Calculated properties

Q: What does r²SCAN+rVV10 give for a top Ga atom (originally bonded to 3 O) carrying 3 hfac (the surface has 3 H on its O atoms) on pristine β-Ga$_2$O$_3$(010) (1.37 nm² cell) (remark: crowded by its periodic images; the surface is metastable, as it has a lower form)?
A: The net Bader charge on the Ga atom is 2.08 e, the sum of the Bader charges of the ligands is -2.21 e, the distance the Ga atom is displaced outwards is 1.82 Å, the minimum bond length of the Ga atom to the surface is 1.87 Å and the CN of Ga to the surface (remaining bonds, excluding ligands) is 2.

Q: What does transition-state theory on r²SCAN+rVV10 give for one H2O molecule in amorphous SiO2 of low density (remark: not checked against measurements; the glass is a bond-switching model; may hold only below about 10^5 Pa; uncertain by an order of magnitude or more; a real film may be far more permeable; in some cells what the saddle joins is unconfirmed, or a lower path may be missing, or the top is approximate, as no saddle converged, or one of the path's saddles is unconfirmed, so the barrier may be too low)?
A: The decadic logarithm of the gas permeability coefficient in mol/(m s Pa), low-concentration limit, 25 °C, median of 5 model cells is -10.7.

Task: estimate the RPBE//rev-vdW-DF2 result for the reaction CH3C(C)C(CH2)(CH3)O* + O* → CH3C(C)C(CH)(CH3)O* + OH* on Ru(0001).
Answer: E$_a$ relative to separately adsorbed reactants 1.65 eV

Q: What does PBE0-D3(BJ) give for the gas-phase reaction Ca(guan)2 → Ca(guan) + guan (guan: N,N'-diisopropyl-2-dimethylamidoguanidinato)?
A: The shortest Ca-N distance to the leaving ligand in the reactant is 2.325 Å, the longest calcium-nitrogen distance to the departing ligand in the reactant is 2.334 Å, the total Wiberg-Mayer bond order to the leaving ligand is 0.38, the Bader charge of the leaving ligand in the reactant is -0.80 e and the ΔE$_{elec}$ for dissociation into unrelaxed fragments is 475 kJ/mol.

Q: What does LDA give for polar orthorhombic (space group No. 29) Hf$_{0.5}$Zr$_{0.5}$O$_2$ co-substituted with La (6.25% of cation sites) and Ge (3.12% of cation sites) plus compensating O-site vacancies (1.56% of O sites) (stress-free, one quasi-random Zr15Hf14La2GeO63 cell, uniform polarization reversal with the polar and spacer layers swapping roles) (remark: not checked against measurements; includes an atom's hop to another site)?
A: The activation barrier for ferroelectric switching is 27.6 meV per formula unit, the ΔE between final and initial polarization states, E$_{final}$ − E$_{initial}$, with dopants kept on their original sites is -7.3 meV per formula unit and the half of the polarisation reversal 2P_s along the c-axis is 50.2 μC/cm².

Q: What does HSE06 give for Mg replacing Ga complexed with a Ga vacancy defect in wurtzite gallium nitride (space group P6$_3$mc) (charge -1, spin 3/2, about C1 symmetry, nucleus: Mg with 4 N at 2.01 to 2.06 Å, part of the defect, 2.01 Å from the atom with the most spin) (remark: the isotropic part lacks core polarization)?
A: The A$_{iso}$(²⁵Mg) is 1.22 MHz and the axial component b of the ²⁵Mg hyperfine tensor (A$_∥$ = A$_{iso}$ + 2b) is -0.14 MHz.

Task: estimate the one-shot HSE06 on r²SCAN+rVV10 orbitals and geometries result for a substrate-free HfO$_2$ film 8 cation layers thick, cut parallel to the (001) plane of the monoclinic P21/c crystal (with 2 H2O taken up on each face per 26 Å² cell) (remark: not checked against measurements).
Answer: E$_{form}$ from bulk monoclinic P21/c and free molecular H$_2$O at 0 K 7.1 meV per cation

Q: What does r²SCAN-D4//ωB97X-D3(BJ) give for the gas-phase negative-ion formation process GeBr + e⁻ → Br⁻ + Ge (remark: not checked against measurements; an atom's spin-orbit lowering may be too small)?
A: The thermochemical threshold E$_{th}$(0 K) is 0.33 eV.